DFT results

compound	symmetry	system	theory	remark	E_surf [J/m2]
trigonal AlInNSb	P3m1	(11-20) facet, 3.9 Å slab	DFT (PBE)	doubtful: it includes the strain energy of another functional's geometry	0.16